Simulation summary

Crystal; Space group; Case; Theory; Remark; a-axis lattice thermal conductivity of a single 100 nm grain [W/(m·K)]; Single-grain lattice thermal conductivity κl (b axis, 100 nm grain) [W/(m·K)]; κL along c in a single 100 nm grain [W/(m·K)]
Rb2P2S6; Immm; at 300 K; r2SCAN+rVV10; -; 1.1; 0.41; 0.65
nickel fluorosilicate (NiSiF6); R-3, No. 148; absolute temperature 600 K; r2SCAN+U; -; 3.3; 3.3; 4.3
Ba5P2O2; Ima2, No. 46; absolute temperature 300 K; r2SCAN+rVV10; -; 0.48; 0.81; 0.78
ZnGa2Se3S; P1; at 600 K; r²SCAN; -; 2.4; 2.5; 3.0
MnInO3; P63cm; at 600 K; r2SCAN+U; -; 2.3; 2.3; 2.8
La2SnS5; Pbam, No. 55; absolute temperature 600 K; r²SCAN; -; 0.74; 0.86; 1.5
Mg3MoN4; Pmn21, No. 31; absolute temperature 600 K; r²SCAN; -; 11; 8.2; 13
aluminium selenide (Al2Se3); Cc, No. 9; absolute temperature 300 K; r²SCAN; -; 2.7; 2.3; 3.9
ScAsO3; R3m, No. 160; absolute temperature 300 K; r²SCAN; -; 7.2; 7.2; 4.2
CaSnRuO6; P-31c, No. 163; absolute temperature 600 K; r²SCAN; "metallic, and in good metals electrons carry most of the heat; the lattice part leaves out scattering by electrons, so may be too high"; 2.3; 2.3; 1.3
stannite copper manganese tin selenide; I-42m, No. 121; absolute temperature 300 K; r²SCAN; -; 2.3; 2.3; 2.0
Fe3O2(PO4)2; P21/c, No. 14; absolute temperature 600 K; r2SCAN+U; -; 1.6; 1.9; 1.6
CaZnSi2N4; I-4, No. 82; absolute temperature 300 K; r²SCAN; -; 5.6; 5.6; 4.3
molybdenum(VI) oxide (MoO3); Pc, No. 7; absolute temperature 300 K; r²SCAN; -; 3.5; 4.5; 4.1
Ba6Lu2W3O18; R-3m; at 300 K; r²SCAN; -; 2.4; 2.4; 1.5
KCuHfSe2S; Cmcm, No. 63; absolute temperature 300 K; r²SCAN; -; 2.5; 0.44; 2.5